Calculated properties

* CsV3O6(SeO3)2 in P63, (10-10) surface, ending in O over half a plane of O, half a plane of O and CsVSe, from the bulk band edges: DFT (r2SCAN) CBM depth below vacuum 5.10 eV
* alpha-Ga4GeO8, fluorine substitutional on oxygen (FO), 4i position, fractional coordinates 0.16, 0, 0.22: r²SCAN with HSE06 band edges ε(0/+) − E_v 4.21 eV, E_c − ε(0/+) 0.04 eV
* Sr7CaPt2O12 in R32, (11-20) surface plane, top layer 2 Sr, then 2 O: DFT (r2SCAN) average surface formation energy 0.95 J/m^2, lowest empty surface level below the bottom of the conduction band 0.27 eV, isotropic part of the mean tensile surface stress 0.8 N/m
* monoclinic ZrO2 in P2_1/c, silicon–nitrogen defect pair (SiZr–NO): hybrid DFT (HSE06) (remark: the host may rearrange around N_O–Si_Zr(+7); N_O–Si_Zr(+7) may not be converged) E_b for N_O[5+] + Si_Zr[+] + h⁺ ⇌ (N_O-Si_Zr)[7+] (isolated defects minus complex) 2.07 eV
* MgInGaF6 in P312, (11-20) surface plane, top layer F, then F and F, from the bulk band edges: DFT (r2SCAN) E_vac − E_VBM 6.58 eV
* BiS2 in C2/m, sulfur vacancy (VS), 4i position, fractional coordinates 0.42, 0, 0.47: DD-RSH-CAM ε(2-/0) − E_v 1.25 eV, E_c − ε(2-/0) 0.40 eV
* CoMnV4O12 in P1, (010) surface, ending in O (out of VO) over V (out of VO) and 2 O, from the bulk band edges: r²SCAN+U CBM depth below vacuum 5.80 eV
* Cd0.5Sr0.5CN2 in R-3m, disordered solid solution: DFT (r2SCAN) enthalpy of formation -0.49 eV atom⁻¹
* ScMn2Ga5 in I4/mmm, (101) surface plane, top layer Ga, then Ga and Mn: DFT (r2SCAN) work function φ 4.33 eV
* Na14Mg2Te9 in P-3, interstitial Na, in the growth that favours it most: r²SCAN+rVV10 with HSE06 band edges defect formation energy with E_F halfway between the VBM and CBM -0.37 eV
* GdTa7O19 in P-6c2: DFT (r2SCAN) net magnetic moment μ 0.26 μB per atom
* zinc-blende GaSb in F-43m, vacancy–zinc defect pair (VSb–ZnGa): DFT (r2SCAN) (remark: the host may rearrange around Zn_Ga–v_Sb(-2); v_Sb(-1) can rearrange into a lower defect; v_Sb can rearrange into a lower defect) E_b for Zn_Ga[-] + V_Sb[-] ⇌ (Zn_Ga-V_Sb)[2-] (isolated defects minus complex) 0.28 eV
* MgV4O10·4H2O in P-1, (100) surface plane, top layer O, then H: r²SCAN+U m_loc of the uppermost V sites 0.02 μB
* Ag2MnGeS4 in I-4, (110) surface plane, top layer half a plane of AgMn, then S: DFT (r2SCAN) outward shift δz of outer Ag atoms with respect to mid-slab -0.94 Å, outward shift δz of outer Mn atoms with respect to mid-slab -1.52 Å
* GaAl4P5 in Imm2, Al on Ga's site, in the growth that favours it most: r²SCAN with HSE06 band edges defect formation energy with E_F halfway between the VBM and CBM -0.03 eV
* La2O2Se in P-3m1, oxygen self-interstitial (O_i): r²SCAN with HSE06 band edges (remark: further charges may be stable) ε(2-/0) − E_v 0.73 eV, E_c − ε(2-/0) 2.65 eV
* K3AuO in Pm-3m, (210) surface plane, top layer half a plane of KAu, then K2O: r²SCAN+rVV10 surface energy per unit area 0.43 J/m^2
* Ga5P3Se3 in Pmm2, carbon substitutional on phosphorus (CP), 1c site (0.5, 0, 0.75), most favorable growth conditions for this defect: r²SCAN with HSE06 band edges ΔE_f(q = 0) with the Fermi energy at the VBM 2.08 eV, ΔE_f(q = -1) with the Fermi energy at the VBM 2.17 eV
* SrNi2Ge in P6_3/mmc, (10-11) surface plane, top layer Ni, then Ni and Sr: DFT (r2SCAN) work function φ 3.48 eV
* HfZrO4 in Pc, silicon–silicon defect pair (SiHf–SiHf), compositionally ordered alloy: hybrid DFT (HSE06) (remark: the host may rearrange around Si_Hf–Si_Hf(+2)) total spin moment for q = +2 2 μB
* ZnS in P3m1, promethium substitutional on zinc (PmZn), Wyckoff site 1b, x = 1/3, y = 2/3, z = 0.38: r²SCAN with HSE06 band edges (remark: further charges may be stable; 4f levels left out) ε(0/+) − E_v 3.28 eV, E_c − ε(0/+) 0.11 eV
* CdSe in P63mc, (11-20) surface, ending in CdSe over CdSe: r²SCAN+rVV10 isotropic part of the surface stress tensor (positive for tension) 0.3 N/m
* Ca2LaZn4Si4 in Immm, neutral silicon vacancy (VSi), Si-rich chemical potentials, position 4i, (x, y, z) = (0, 0, 0.31): DFT (r2SCAN) E_form 1.46 eV
* Sr2YGaTe5 in Cmc2_1, (100) surface plane, top layer Sr2YGaTe5, then Sr2YGaTe5: r²SCAN+rVV10 outward shift δz of outer Sr atoms with respect to mid-slab -0.27 Å, outward shift δz of outer Y atoms with respect to mid-slab -0.38 Å, outward shift δz of outer Ga atoms with respect to mid-slab -0.48 Å
* Li2CeMnCl8 in P2/m: r²SCAN+U+rVV10 calculated band-gap energy 0.42 eV
* Cu2AlSe2S in Cc, (001) surface plane, top layer Cu, then CuAl: DFT (r2SCAN) work function φ 5.25 eV
* wurtzite AlN in P63mc, Na on Al's site: hybrid DFT (HSE06) ε(2-/-) − E_v 1.85 eV, E_c − ε(2-/-) 3.75 eV
* Sc2Nb in C2/m, (100) surface, ending in ScNb over Sc: DFT (r2SCAN) surface energy per unit area 1.76 J/m^2
* cubic MgO2, nitrogen substitutional on oxygen (NO): r²SCAN with HSE06 band edges ZPL energy for electron capture by the 0 charge state 3.48 eV, Franck–Condon shift for electron capture at charge 0 2.14 eV, average vibrational quantum for electron capture by a centre of charge 0 69 meV, lower bound on the Huang–Rhys factor S for electron capture in charge state 0 31.2, classical electron capture barrier for charge state 0 0.21 eV, emission peak energy for radiative electron capture in charge state 0 1.33 eV
* Hf0.95Sn0.05O2 in P21/c, random alloy: hybrid DFT (HSE06) bandgap calculated with spin–orbit coupling (SOC) 5.41 eV
* M-type LuTaO4, (110) surface plane, top layer LuO, then O, from the bulk band edges: DFT (r2SCAN) E_vac − E_VBM 5.88 eV
* α-LaSc3(BO3)4, (001) surface plane, top layer O, then O and B, from the bulk band edges: hybrid DFT (HSE06) E_vac − E_VBM 7.90 eV